First-principles data

compound, space group, case, method, remark, result
outward diffusion of S at the Rh(100) surface, -, "1.7 S atoms/nm², from its most stable site 2.15 to 4.3 Å deep to that on the surface", rev-vdW-DF2 + harmonic transition-state theory, not checked against measurements; the saddle leads to a state with a displaced host atom, log₁₀[k(200 °C)/s⁻¹] 10.5; log₁₀[k(300 °C)/s⁻¹] 11.0; log₁₀[k(400 °C)/s⁻¹] 11.3
cubic BAs, -, niobium substitutional on boron (Nb_B), r²SCAN with HSE06 band edges, less sure for a partly filled d or f shell, trap level Et − Ev (+/0) 0.72 eV; donor ionization energy (+/0) 1.11 eV; acceptor ionization energy (0/-) 1.21 eV; trap depth Ec − Et (0/-) 0.62 eV
the reaction CH3OH* → CH2OH* + H* on Ir(211) precovered with 12.8 F per nm², -, 1.09 nm² cell, rev-vdW-DF2, -, d(C–H) at the transition state for the bond being cleaved 1.46 angstrom; magnitude of the TS imaginary frequency with the slab atoms held fixed 735 cm⁻¹; total net Bader charge of the adsorbed species in the TS geometry 0.49 e; ΔE_ZPE‡ for the forward reaction -0.16 eV
gas-phase dissociation LaCp2Br⁺ → LaCpBr⁺ + Cp, -, -, ωB97M-V//ωB97X-D3(BJ), not checked against measurements, D(0 K) 1.56 eV
reaction HfCpCl3* + SiI3* → HfCpCl2* + SiClI3* on Si-terminated HfSi(210) (axes b < c < a), -, -, r²SCAN+rVV10//rev-vdW-DF2, this method puts whole depositions too far uphill; an adsorbate has partly split; a pose with a barely broken bond is lower, reaction energy with each species adsorbed separately 0.40 eV
Mo48Si12O40 as a non-crystalline solid, -, "simulated melt quench, clamped nuclei", r²SCAN + Kubo-Greenwood on PBEsol geometries, "this method missed its lab check on glasses; the true value may be far higher, owing to localization; its elements have begun to separate, so it may depend on the cell's size; a learned potential made the glass", ρ_res 449 micro-ohm cm
cubic Y2O3, No. 206, "germanium–nitrogen defect pair (Ge_Y–N_O), charge -2, on the Y site with 6 O at 2.28 Å, atom: Y with 5 O at 2.18 to 2.38 Å and 1 N at 2.36 Å, 2.4 Å from the defect", r²SCAN ΔSCF, "such values missed their lab check, which had only other elements", yttrium 3d core-electron binding energy minus its value at the same site in the defect-free lattice -0.93 eV; ΔEB(Y 3d) relative to the perfect-crystal Y site average -0.95 eV; initial-state contribution to the Y 3d core-level shift relative to the same site in the perfect crystal -0.78 eV; screening contribution to the Y 3d binding-energy shift with respect to the corresponding site in the pristine crystal -0.15 eV
amorphous oxide with a metal composition of In:Ga:Zn = 10:1:1, -, "O atom (bonded to 4 In; 3.00 Å from the defect) at interstitial H (charge -1; as a hydroxyl; nearest metals In at 2.7 Å, In at 2.8 Å, Zn at 2.9 Å, In at 3.2 Å and In at 3.3 Å)", LAK on r²SCAN geometries, "such values missed their lab check; a learned potential made the glass; it may ionize in a larger cell; metals trap two of the electrons, and in HSE06 such forms are almost never as stable as charge +1", NQCC C_Q for ¹⁷O 2.45 MHz